{"compound": "Cs4U2V2O13 (cesium uranium vanadium oxide)", "space_group": "#59", "method": "r2SCAN shifted to the HSE06 gap with spin–orbit coupling", "direct optical absorption onset E_onset at 1 μm⁻¹ [eV]": 3.79, "calculated excess of the optical onset over the energy gap [eV]": 0.36, "direct optical absorption onset E_onset at 10 μm⁻¹ [eV]": 4.73, "direct contribution to the absorption coefficient at 589 nm [per μm]": 0.00, "ideal solar conversion efficiency of a 0.5 micron thick PV cell without phonon-assisted absorption [%]": 0.4}
{"compound": "Cs2Sc2NpS6 (cesium scandium neptunium sulfide)", "space_group": "#12", "method": "r2SCAN+rVV10 shifted to the HSE06 gap", "direct optical absorption onset E_onset at 1 μm⁻¹ [eV]": 3.19, "calculated excess of the optical onset over the energy gap [eV]": 0.27, "direct optical absorption onset E_onset at 10 μm⁻¹ [eV]": 3.78, "direct contribution to the absorption coefficient at 589 nm [per μm]": 0.00, "ideal solar conversion efficiency of a 0.5 micron thick PV cell without phonon-assisted absorption [%]": 2.4}
{"compound": "La2MgTiO6 (lanthanum magnesium titanium oxide)", "space_group": "#148", "method": "r2SCAN shifted to the HSE06 gap", "direct optical absorption onset E_onset at 1 μm⁻¹ [eV]": 5.08, "calculated excess of the optical onset over the energy gap [eV]": 0.11, "direct optical absorption onset E_onset at 10 μm⁻¹ [eV]": 5.25, "direct contribution to the absorption coefficient at 589 nm [per μm]": 0.00, "ideal solar conversion efficiency of a 0.5 micron thick PV cell without phonon-assisted absorption [%]": 0.0}
{"compound": "Cs2U3O8(TeO3)2", "space_group": "#2", "method": "r2SCAN shifted to the HSE06 gap with spin–orbit coupling", "direct optical absorption onset E_onset at 1 μm⁻¹ [eV]": 3.76, "calculated excess of the optical onset over the energy gap [eV]": 0.19, "direct optical absorption onset E_onset at 10 μm⁻¹ [eV]": 4.33, "direct contribution to the absorption coefficient at 589 nm [per μm]": 0.00, "ideal solar conversion efficiency of a 0.5 micron thick PV cell without phonon-assisted absorption [%]": 0.4}
{"compound": "Ba3B2S6", "space_group": "C2/c", "method": "r2SCAN+rVV10 shifted to the HSE06 gap", "direct optical absorption onset E_onset at 1 μm⁻¹ [eV]": 3.80, "calculated excess of the optical onset over the energy gap [eV]": 0.70, "direct optical absorption onset E_onset at 10 μm⁻¹ [eV]": 4.52, "direct contribution to the absorption coefficient at 589 nm [per μm]": 0.00, "ideal solar conversion efficiency of a 0.5 micron thick PV cell without phonon-assisted absorption [%]": 0.8}
{"compound": "C10H8N2O3S", "space_group": "#2", "method": "r2SCAN+rVV10 shifted to the HSE06 gap", "direct optical absorption onset E_onset at 1 μm⁻¹ [eV]": 3.79, "calculated excess of the optical onset over the energy gap [eV]": 0.04, "direct optical absorption onset E_onset at 10 μm⁻¹ [eV]": 3.94, "direct contribution to the absorption coefficient at 589 nm [per μm]": 0.00, "ideal solar conversion efficiency of a 0.5 micron thick PV cell without phonon-assisted absorption [%]": 0.3}
{"compound": "Na2Hg2PoO6", "space_group": "C2/m", "method": "r2SCAN shifted to the HSE06 gap", "direct optical absorption onset E_onset at 1 μm⁻¹ [eV]": 3.08, "calculated excess of the optical onset over the energy gap [eV]": 0.33, "direct optical absorption onset E_onset at 10 μm⁻¹ [eV]": 3.68, "direct contribution to the absorption coefficient at 589 nm [per μm]": 0.00, "ideal solar conversion efficiency of a 0.5 micron thick PV cell without phonon-assisted absorption [%]": 3.2}
{"compound": "KNpF8", "space_group": "P4/nmm", "method": "r2SCAN shifted to the HSE06 gap", "direct optical absorption onset E_onset at 1 μm⁻¹ [eV]": 3.47, "calculated excess of the optical onset over the energy gap [eV]": 0.05, "direct optical absorption onset E_onset at 10 μm⁻¹ [eV]": 3.53, "direct contribution to the absorption coefficient at 589 nm [per μm]": 0.00, "ideal solar conversion efficiency of a 0.5 micron thick PV cell without phonon-assisted absorption [%]": 1.4}
{"compound": "C3H6ClNO", "space_group": "P21/c", "method": "r2SCAN+rVV10 shifted to the HSE06 gap", "direct optical absorption onset E_onset at 1 μm⁻¹ [eV]": 6.72, "calculated excess of the optical onset over the energy gap [eV]": 0.23, "direct optical absorption onset E_onset at 10 μm⁻¹ [eV]": 6.99, "direct contribution to the absorption coefficient at 589 nm [per μm]": 0.00, "ideal solar conversion efficiency of a 0.5 micron thick PV cell without phonon-assisted absorption [%]": 0.0}
{"compound": "MgV6O5F19", "space_group": "#1", "method": "r2SCAN+U+rVV10 shifted to the HSE06 gap", "direct optical absorption onset E_onset at 1 μm⁻¹ [eV]": 3.12, "calculated excess of the optical onset over the energy gap [eV]": 0.14, "direct optical absorption onset E_onset at 10 μm⁻¹ [eV]": 3.78, "direct contribution to the absorption coefficient at 589 nm [per μm]": 0.00, "ideal solar conversion efficiency of a 0.5 micron thick PV cell without phonon-assisted absorption [%]": 1.8}
{"compound": "K3Sr2PuO6 (potassium strontium plutonium oxide)", "space_group": "#12", "method": "r2SCAN shifted to the HSE06 gap", "direct optical absorption onset E_onset at 1 μm⁻¹ [eV]": 3.90, "calculated excess of the optical onset over the energy gap [eV]": 0.74, "direct optical absorption onset E_onset at 10 μm⁻¹ [eV]": 5.20, "direct contribution to the absorption coefficient at 589 nm [per μm]": 0.00, "ideal solar conversion efficiency of a 0.5 micron thick PV cell without phonon-assisted absorption [%]": 0.4}
{"compound": "Cs2KAt3", "space_group": "#164", "method": "r2SCAN+rVV10 shifted to the HSE06 gap", "direct optical absorption onset E_onset at 1 μm⁻¹ [eV]": 4.05, "calculated excess of the optical onset over the energy gap [eV]": 0.03, "direct optical absorption onset E_onset at 10 μm⁻¹ [eV]": 4.91, "direct contribution to the absorption coefficient at 589 nm [per μm]": 0.00, "ideal solar conversion efficiency of a 0.5 micron thick PV cell without phonon-assisted absorption [%]": 0.0}
{"compound": "Y2TeO6", "space_group": "#19", "method": "r2SCAN shifted to the HSE06 gap", "direct optical absorption onset E_onset at 1 μm⁻¹ [eV]": 5.64, "calculated excess of the optical onset over the energy gap [eV]": 0.38, "direct optical absorption onset E_onset at 10 μm⁻¹ [eV]": 6.00, "direct contribution to the absorption coefficient at 589 nm [per μm]": 0.00, "ideal solar conversion efficiency of a 0.5 micron thick PV cell without phonon-assisted absorption [%]": 0.0}
{"compound": "K5H3Br2", "space_group": "#12", "method": "r2SCAN+rVV10 shifted to the HSE06 gap", "direct optical absorption onset E_onset at 1 μm⁻¹ [eV]": 4.80, "calculated excess of the optical onset over the energy gap [eV]": 0.32, "direct optical absorption onset E_onset at 10 μm⁻¹ [eV]": 5.23, "direct contribution to the absorption coefficient at 589 nm [per μm]": 0.00, "ideal solar conversion efficiency of a 0.5 micron thick PV cell without phonon-assisted absorption [%]": 0.0}
{"compound": "Ba2CaO2F2", "space_group": "#139", "method": "r2SCAN shifted to the HSE06 gap", "direct optical absorption onset E_onset at 1 μm⁻¹ [eV]": 5.47, "calculated excess of the optical onset over the energy gap [eV]": 1.19, "direct optical absorption onset E_onset at 10 μm⁻¹ [eV]": 6.10, "direct contribution to the absorption coefficient at 589 nm [per μm]": 0.00, "ideal solar conversion efficiency of a 0.5 micron thick PV cell without phonon-assisted absorption [%]": 0.0}
{"compound": "Sr4CoNbO8 (strontium cobalt niobium oxide)", "space_group": "#65", "method": "r2SCAN+U shifted to the HSE06 gap", "direct optical absorption onset E_onset at 1 μm⁻¹ [eV]": 4.21, "calculated excess of the optical onset over the energy gap [eV]": 0.56, "direct optical absorption onset E_onset at 10 μm⁻¹ [eV]": 4.72, "direct contribution to the absorption coefficient at 589 nm [per μm]": 0.00, "ideal solar conversion efficiency of a 0.5 micron thick PV cell without phonon-assisted absorption [%]": 0.0}